Relaxed structures from a DFT study of In on P's site at the In core of the 30° Shockley partial in InP (F-43m)

They can include metastable forms and reference structures, such as a clean host or a free molecule. Learned potentials proposed many of the starting structures, and made any amorphous part.

The defect in the dipole's cell (In289P287, charge +2), relaxed in r2SCAN:
576
Lattice="22.3452 -20.4671 0.9988 21.172 20.4671 -0.9253 0 0 16.707" pbc="T T T"
P 13.002 9.794 -0.416
In 15.427 10.642 -0.286
In 29.908 10.634 -0.327
P 15.456 13.218 -0.284
P 17.891 6.396 -0.231
P 25.139 6.373 -0.185
In 20.309 7.231 -0.193
In 27.541 7.224 -0.239
P 20.282 9.787 -0.217
P 27.511 9.775 -0.248
In 22.695 10.63 -0.205
P 22.698 13.186 -0.172
In 17.891 14.045 -0.187
In 25.105 14.036 -0.199
P 22.805 2.967 -0.101
In 25.205 3.82 -0.121
P 17.962 16.608 -0.08
P 25.132 16.59 -0.119
In 20.394 17.476 -0.066
In 15.858 0.445 0.037
In 22.937 0.414 0.039
P 13.523 -0.481 0.142
In 27.976 -3.001 0.236
P 32.8 -3.854 0.32
In 13.546 -3.035 0.296
In 11.174 -6.57 0.489
In 32.881 -6.425 0.456
P 11.226 -4.056 0.496
In 35.23 -3.153 0.466
P 8.737 -7.293 0.626
In 6.35 -3.007 0.738
P 6.405 -0.445 0.873
In 4.076 0.47 0.992
P 42.983 -0.434 1.111
In 40.6 0.446 1.208
P 4.418 3.004 1.245
In 35.894 -0.624 1.328
In 6.871 3.832 1.306
P 6.928 6.389 1.421
In 35.961 3.866 1.525
P 9.983 -0.641 1.633
P 35.973 6.415 1.557
In 9.366 7.204 1.616
P 11.896 2.922 1.718
P 33.555 3.03 1.736
In 31.148 7.274 1.728
P 31.134 9.816 1.746
In 11.798 10.677 1.654
In 14.304 3.83 1.844
P 14.245 6.389 1.759
P 28.759 6.392 1.848
In 16.665 7.239 1.845
P 16.651 9.803 1.806
In 26.308 10.628 1.845
In 28.792 3.842 1.902
P 21.521 6.379 1.903
In 23.93 7.226 1.9
P 23.902 9.78 1.881
In 19.075 10.637 1.869
P 19.092 13.196 1.901
P 26.305 13.182 1.874
In 21.51 14.046 1.925
In 33.488 0.492 1.963
P 19.179 2.979 1.954
P 26.414 2.964 1.977
In 21.589 3.825 1.974
P 21.571 16.604 2.015
In 23.986 17.469 1.995
P 31.205 -0.459 2.144
P 24.177 -0.444 2.126
In 12.249 0.411 2.144
In 19.341 0.43 2.138
In 26.572 0.413 2.104
P 16.944 -0.426 2.187
P 19.547 -17.463 2.309
In 21.962 -16.609 2.251
P 22.013 -14.054 2.34
In 24.431 -13.209 2.342
In 21.986 -6.393 2.34
P 21.919 -3.838 2.265
In 17.097 -2.979 2.301
In 24.329 -2.997 2.275
In 17.208 -13.194 2.398
P 24.44 -10.652 2.374
P 17.197 -10.643 2.429
In 19.607 -9.792 2.377
In 26.86 -9.816 2.417
P 26.839 -7.255 2.386
P 19.575 -7.238 2.359
In 14.749 -6.404 2.45
P 29.209 -3.857 2.36
P 14.705 -3.849 2.41
In 31.624 -2.99 2.417
In 29.258 -6.419 2.459
In 9.964 -3.105 2.478
P 31.73 -10.683 2.557
In 12.374 -9.821 2.572
P 12.355 -7.274 2.612
P 34.15 -7.198 2.579
In 7.533 -6.439 2.719
In 36.563 -6.297 2.744
P 7.562 -3.889 2.775
P 36.587 -3.632 2.758
In 7.837 0.429 2.803
In 39.093 -2.947 2.988
P 2.998 -0.44 3.101
In 0.621 0.444 3.163
P 39.382 -0.405 3.291
P 8.145 2.929 3.377
In 37.07 0.667 3.455
P 37.159 3.163 3.651
In 10.601 3.726 3.746
P 10.591 6.313 3.726
In 34.782 7.261 3.666
In 32.338 3.934 3.809
P 32.362 6.462 3.812
In 13.005 7.221 3.828
P 13.005 9.801 3.76
In 29.924 10.655 3.839
P 15.429 13.276 3.849
P 17.886 6.383 3.942
In 27.544 7.243 3.934
P 27.522 9.794 3.925
In 15.417 10.686 3.86
P 15.526 2.974 3.968
P 29.99 3.003 4.01
In 17.95 3.824 4.026
P 25.146 6.38 3.987
In 20.305 7.226 3.984
P 20.286 9.785 3.958
In 22.7 10.634 3.972
P 22.717 13.193 4.002
In 17.876 14.065 3.975
In 25.127 14.051 3.976
P 22.808 2.97 4.071
In 25.202 3.827 4.055
P 17.935 16.626 4.068
P 25.197 16.611 4.054
In 20.373 17.469 4.107
P 27.719 -0.46 4.248
P 20.576 -0.438 4.211
In 15.659 0.428 4.238
In 22.964 0.42 4.199
In 30.061 0.467 4.22
P 23.147 -17.467 4.339
In 25.57 -16.608 4.341
In 20.71 -2.989 4.348
In 18.414 -16.547 4.42
P 25.636 -14.052 4.435
In 20.829 -13.174 4.435
P 23.202 -7.234 4.438
P 18.311 -3.841 4.381
P 25.553 -3.846 4.384
In 27.969 -3.011 4.427
P 13.223 -0.436 4.37
P 18.416 -14.005 4.485
In 28.061 -13.212 4.5
P 20.819 -10.624 4.467
P 28.09 -10.648 4.516
In 15.999 -9.8 4.529
In 23.234 -9.789 4.459
P 15.97 -7.251 4.52
In 18.371 -6.394 4.45
In 25.619 -6.403 4.465
P 32.965 -3.738 4.547
In 13.475 -2.986 4.476
P 13.599 -10.667 4.625
In 30.516 -9.807 4.626
P 30.52 -7.229 4.565
In 11.114 -6.361 4.673
In 32.937 -6.335 4.653
P 11.059 -3.771 4.688
P 8.734 -7.262 4.798
In 6.442 -3.001 4.905
In 35.414 -2.938 4.946
P 6.755 -0.443 4.996
In 4.316 0.429 5.135
P 42.928 -0.444 5.295
P 35.728 -0.39 5.429
In 40.565 0.457 5.387
P 4.459 2.983 5.412
In 6.896 3.817 5.463
P 6.939 6.38 5.584
In 35.98 3.986 5.763
P 35.972 6.508 5.777
In 9.37 7.204 5.784
In 11.793 10.672 5.831
In 33.555 0.705 5.937
P 11.848 2.888 5.925
P 33.561 3.187 5.926
P 14.232 6.368 5.937
In 31.138 7.288 5.91
P 31.131 9.827 5.915
In 14.277 3.8 6.031
P 28.75 6.407 6.024
In 16.652 7.238 6.007
P 16.639 9.808 5.955
In 19.067 10.637 6.036
In 26.308 10.621 6.022
P 19.188 2.978 6.125
In 28.774 3.863 6.092
P 21.525 6.377 6.077
In 23.933 7.223 6.076
P 23.903 9.776 6.057
P 19.088 13.198 6.056
P 26.301 13.173 6.056
In 21.51 14.044 6.091
In 23.993 17.476 6.149
P 26.399 2.971 6.154
In 21.596 3.824 6.151
P 21.578 16.603 6.173
P 16.967 -0.435 6.282
P 24.127 -0.448 6.318
P 31.37 -0.425 6.296
In 19.358 0.428 6.271
In 26.504 0.42 6.309
In 21.962 -16.598 6.439
P 19.55 -17.457 6.497
P 22.014 -14.043 6.518
In 24.43 -13.192 6.522
P 24.448 -10.636 6.55
P 19.575 -7.228 6.546
In 21.986 -6.39 6.524
P 14.706 -3.858 6.535
P 21.914 -3.836 6.453
P 29.239 -3.826 6.541
In 17.096 -2.987 6.455
In 24.323 -2.997 6.458
In 17.221 -13.16 6.592
P 17.203 -10.615 6.62
In 19.614 -9.779 6.562
In 26.87 -9.8 6.597
P 26.857 -7.238 6.563
In 14.755 -6.411 6.607
In 29.278 -6.396 6.638
In 31.667 -2.986 6.604
In 12.11 0.403 6.565
P 31.729 -10.686 6.731
In 12.374 -9.826 6.706
P 12.358 -7.281 6.7
P 34.158 -7.214 6.763
In 7.53 -6.455 6.908
In 9.931 -3.106 6.918
In 36.585 -6.373 6.964
P 7.533 -3.91 6.996
P 36.636 -3.8 7.041
In 39.092 -2.982 7.17
P 3.031 -0.43 7.188
In 7.699 0.445 7.228
In 0.646 0.442 7.28
P 39.294 -0.426 7.425
In 36.919 0.482 7.593
P 8.101 2.965 7.579
P 9.944 -0.634 7.743
P 37.115 3.026 7.801
In 10.569 3.743 7.941
P 10.579 6.323 7.904
In 34.757 7.323 7.882
P 13.006 9.792 7.935
In 32.319 3.963 8.045
P 32.347 6.494 7.995
In 12.999 7.216 8.004
In 15.431 10.64 8.045
In 29.91 10.635 8.02
P 15.463 13.208 8.043
P 15.556 2.977 8.14
P 17.892 6.395 8.105
In 27.539 7.231 8.126
P 20.282 9.786 8.126
P 27.512 9.78 8.107
In 22.697 10.627 8.146
In 17.892 14.045 8.149
P 29.979 3.009 8.173
In 17.966 3.842 8.193
In 25.202 3.825 8.245
P 25.139 6.377 8.17
In 20.31 7.231 8.156
P 22.7 13.183 8.175
In 25.108 14.032 8.151
P 17.971 16.606 8.234
P 25.136 16.586 8.23
In 30.096 0.468 8.343
P 22.803 2.97 8.256
In 20.4 17.473 8.275
P 20.526 -0.428 8.401
P 27.737 -0.448 8.384
In 15.862 0.444 8.389
In 22.925 0.418 8.395
P 23.162 -17.471 8.508
In 25.584 -16.61 8.501
In 20.69 -2.98 8.526
P 13.528 -0.481 8.494
In 18.355 -16.594 8.595
P 25.641 -14.054 8.602
In 20.812 -13.194 8.614
P 20.818 -10.639 8.643
In 23.232 -9.796 8.638
P 23.206 -7.24 8.614
In 18.358 -6.382 8.632
In 25.622 -6.401 8.64
P 18.286 -3.827 8.562
P 25.559 -3.844 8.557
In 13.548 -3.036 8.649
In 27.973 -2.995 8.603
P 18.399 -14.043 8.664
In 28.069 -13.224 8.668
P 28.091 -10.658 8.691
In 15.985 -9.779 8.715
P 15.951 -7.228 8.705
P 30.522 -7.235 8.743
P 32.972 -3.756 8.733
P 13.57 -10.601 8.818
In 30.516 -9.812 8.802
In 11.178 -6.572 8.842
In 32.942 -6.345 8.831
P 11.229 -4.058 8.849
P 8.739 -7.292 8.976
In 6.354 -3.012 9.09
In 35.417 -2.925 9.138
P 6.417 -0.45 9.222
In 4.092 0.47 9.339
P 42.961 -0.435 9.434
In 40.568 0.433 9.496
P 35.596 -0.39 9.597
P 4.424 3.004 9.6
In 6.874 3.831 9.66
P 6.927 6.387 9.775
In 35.928 3.907 9.909
P 35.972 6.449 9.933
P 9.986 -0.644 9.986
In 9.364 7.199 9.968
In 11.793 10.659 10.007
P 11.896 2.918 10.07
P 33.525 3.127 10.083
P 14.245 6.38 10.108
In 31.134 7.303 10.099
P 16.657 9.779 10.136
P 31.128 9.84 10.103
In 14.304 3.823 10.195
P 28.757 6.391 10.207
In 16.67 7.222 10.187
P 23.9 9.782 10.236
In 19.075 10.629 10.214
In 26.308 10.629 10.202
P 19.096 13.188 10.237
P 26.304 13.183 10.229
P 19.178 2.984 10.308
P 26.418 2.97 10.336
In 21.589 3.828 10.333
In 28.807 3.838 10.294
P 21.519 6.383 10.257
In 23.93 7.227 10.258
In 21.512 14.041 10.271
In 23.989 17.465 10.343
P 31.261 -0.454 10.401
P 21.576 16.598 10.357
P 16.945 -0.423 10.543
P 24.158 -0.443 10.482
In 12.252 0.407 10.497
In 19.342 0.434 10.495
In 26.549 0.418 10.471
In 21.954 -16.613 10.604
P 21.912 -3.837 10.617
In 24.319 -2.995 10.625
P 19.542 -17.48 10.656
P 22.01 -14.058 10.691
In 24.428 -13.21 10.696
P 24.442 -10.652 10.726
In 19.609 -9.788 10.733
P 26.846 -7.253 10.738
P 19.575 -7.235 10.714
In 21.985 -6.392 10.694
P 29.218 -3.848 10.714
In 17.098 -2.975 10.656
In 31.633 -2.967 10.75
In 33.507 0.659 10.715
In 17.206 -13.18 10.763
P 17.2 -10.631 10.787
In 26.863 -9.813 10.77
In 14.749 -6.399 10.808
In 29.265 -6.409 10.81
P 14.706 -3.844 10.766
In 9.965 -3.108 10.832
P 31.726 -10.691 10.911
In 12.372 -9.808 10.943
P 34.161 -7.229 10.94
P 12.354 -7.263 10.973
In 7.534 -6.443 11.073
In 36.597 -6.413 11.127
P 7.562 -3.892 11.13
P 36.674 -3.849 11.182
In 7.838 0.423 11.158
In 39.121 -3.013 11.331
P 3.005 -0.444 11.437
In 0.629 0.439 11.478
P 39.378 -0.463 11.563
In 36.993 0.379 11.654
P 8.143 2.923 11.732
P 37.11 2.953 11.939
In 34.778 7.266 12.045
In 10.598 3.717 12.099
P 10.586 6.3 12.077
P 13.005 9.772 12.111
In 32.378 3.985 12.205
P 32.349 6.508 12.178
In 13 7.199 12.18
In 15.436 10.6 12.217
In 29.921 10.658 12.205
P 15.474 13.157 12.203
P 15.525 2.973 12.324
P 17.883 6.383 12.298
P 25.147 6.38 12.345
In 20.302 7.228 12.339
In 27.547 7.241 12.296
P 20.281 9.787 12.312
P 27.521 9.793 12.283
In 22.696 10.636 12.326
In 17.891 14.022 12.329
In 25.123 14.052 12.331
P 22.811 2.972 12.429
P 30.037 2.965 12.357
In 17.949 3.825 12.382
In 25.209 3.826 12.417
P 22.712 13.196 12.357
P 17.962 16.58 12.417
P 25.191 16.613 12.41
In 30.117 0.391 12.533
In 20.384 17.455 12.454
P 27.732 -0.455 12.583
P 20.577 -0.434 12.57
In 15.66 0.429 12.594
In 22.967 0.421 12.564
P 23.145 -17.473 12.686
In 25.566 -16.612 12.693
P 25.537 -3.854 12.729
P 18.311 -3.839 12.737
In 20.71 -2.986 12.703
P 13.223 -0.435 12.725
In 18.33 -16.62 12.75
P 18.392 -14.063 12.832
P 25.632 -14.056 12.788
In 20.803 -13.205 12.785
P 20.808 -10.649 12.818
In 23.222 -9.803 12.81
P 23.194 -7.246 12.789
In 18.372 -6.392 12.806
In 25.61 -6.41 12.812
In 13.474 -2.985 12.832
In 27.945 -3.004 12.764
In 28.058 -13.216 12.854
P 28.086 -10.653 12.869
In 16 -9.796 12.888
P 15.971 -7.247 12.877
P 30.523 -7.234 12.913
P 32.98 -3.742 12.879
P 13.603 -10.661 12.991
In 30.513 -9.811 12.978
In 11.111 -6.356 13.033
In 32.94 -6.334 12.994
P 11.057 -3.768 13.045
P 8.731 -7.259 13.158
In 6.438 -3.004 13.26
In 35.462 -2.996 13.263
P 6.746 -0.445 13.35
In 4.303 0.424 13.486
In 33.606 0.641 13.532
P 42.959 -0.456 13.607
In 40.6 0.438 13.637
P 35.859 -0.499 13.782
P 4.452 2.977 13.764
In 6.891 3.808 13.815
P 6.933 6.37 13.936
In 35.97 3.869 14.057
P 35.988 6.418 14.114
In 9.364 7.189 14.135
In 11.786 10.644 14.175
P 11.844 2.886 14.28
P 33.578 3.087 14.258
P 14.23 6.362 14.295
In 31.139 7.286 14.284
P 16.642 9.789 14.337
P 31.129 9.827 14.283
In 14.274 3.796 14.387
In 28.809 3.834 14.417
P 21.522 6.38 14.433
P 28.756 6.388 14.378
In 16.654 7.224 14.375
In 23.931 7.224 14.43
P 23.898 9.778 14.412
In 19.067 10.629 14.399
In 26.305 10.623 14.377
P 19.09 13.191 14.428
P 26.296 13.175 14.412
P 19.185 2.98 14.483
P 26.42 2.966 14.509
In 21.594 3.825 14.505
In 21.509 14.045 14.451
P 21.573 16.605 14.536
In 23.987 17.479 14.507
P 16.966 -0.435 14.639
P 31.484 -0.391 14.607
In 19.358 0.43 14.63
P 24.152 -0.447 14.675
In 26.54 0.414 14.658
P 19.528 -17.479 14.823
In 21.94 -16.611 14.779
P 21.914 -3.84 14.806
In 17.096 -2.986 14.811
In 24.323 -2.999 14.809
P 22.003 -14.057 14.867
In 17.213 -13.189 14.934
In 24.419 -13.202 14.873
P 24.437 -10.647 14.902
In 19.609 -9.793 14.913
In 26.859 -9.81 14.947
P 19.574 -7.239 14.899
P 26.843 -7.249 14.911
In 21.984 -6.395 14.875
P 14.706 -3.858 14.891
P 29.208 -3.838 14.867
In 31.611 -2.939 14.871
In 12.106 0.402 14.919
P 17.201 -10.639 14.971
In 14.754 -6.411 14.963
In 29.263 -6.404 14.974
P 31.72 -10.703 15.082
In 12.372 -9.825 15.066
P 12.357 -7.279 15.057
P 34.146 -7.247 15.106
In 7.526 -6.454 15.266
In 36.603 -6.502 15.282
P 36.7 -3.956 15.299
In 9.927 -3.104 15.273
P 7.529 -3.909 15.353
In 39.128 -3.037 15.521
P 3.016 -0.427 15.543
In 0.623 0.437 15.63
In 7.689 0.444 15.583
P 39.55 -0.502 15.752
In 37.216 0.359 15.757
P 8.097 2.963 15.933
P 9.938 -0.632 16.097
P 37.123 2.919 16.128
In 34.768 7.282 16.199
In 10.566 3.743 16.296
In 32.37 3.889 16.347
P 10.578 6.322 16.258
P 32.365 6.436 16.347
In 12.997 7.217 16.36
P 15.555 2.978 16.497
P 30.005 2.998 16.526
In 30.17 0.457 16.631
In 17.964 3.843 16.553
P 27.793 -0.449 16.737
P 20.534 -0.431 16.754
P 23.145 -17.475 16.853
In 18.345 -16.628 16.939
In 25.571 -16.62 16.851
P 18.289 -3.832 16.915
P 25.56 -3.846 16.909
In 20.693 -2.983 16.88
P 18.395 -14.071 17.01
P 25.629 -14.065 16.953
In 20.806 -13.208 16.966
In 28.058 -13.241 17.02
P 20.812 -10.652 16.996
P 28.071 -10.678 17.043
In 23.226 -9.802 16.991
P 23.203 -7.245 16.967
In 18.358 -6.388 16.983
In 25.619 -6.404 16.99
In 15.984 -9.792 17.061
P 30.47 -7.28 17.087
P 15.951 -7.239 17.056
P 13.575 -10.635 17.161
In 30.494 -9.848 17.152
